{"formula": "TiN/o-ZrO2/TiN stack in short circuit ((001)-oriented Pca2_1 film, Ti-terminated (111) electrodes)", "case": "8 cation planes thick, rock-salt TiN strained to fit the film, abrupt single-domain model, polarization counted from cubic fluorite, polarized from bottom to top, with one O moved from the film's outermost layer into the electrode at the top interface, one per 80 Å², neutral cell", "xc": "r²SCAN+rVV10", "remark": "this method missed its lab check; an electrode reconstructed; the defect may be spread over several sites", "energy to move that O into the electrode [eV]": -0.40}
{"formula": "a shorted capacitor of polar (Pca21) Hf0.5Zr0.5O2 (001) between Rh(110) electrodes", "case": "8 cation planes thick, ordered alloy, fcc Rh strained to fit the film, abrupt single-domain model, polarization counted from cubic fluorite, polarized from bottom to top, with one O moved from the film's outermost layer into the electrode at the bottom interface, one per 79 Å², neutral cell", "xc": "RPBE on r²SCAN+rVV10 geometries", "remark": "the same calculation in r2SCAN+rVV10 missed its lab check; an electrode reconstructed; the defect may be spread over several sites", "energy to move that O into the electrode [eV]": 3.40}